Calculated properties

Calculations on the H⁻ + RhHCl⁺ (rearranged) ion-pair channel of gas-phase RhH2Cl under electron impact with r²SCAN-D4//ωB97X-D3(BJ) (remark: not checked against measurements; a species has a lower, rearranged form) yield a thermochemical threshold energy at 0 K of 10.48 eV.
With r²SCAN+rVV10, we obtain for ZrO2 in the tetragonal P42/nmc structure with Yb replacing 18.8% of the cations, charge-balanced by vacancies on 4.69% of the O sites (fully relaxed, single Zr26Yb6O61 SQS) (remark: nearer to cubic than to tetragonal) a mean Bader charge of Yb of 2.23 e, a mean Bader charge of Zr of 2.69 e and a mean Bader charge of O of -1.36 e.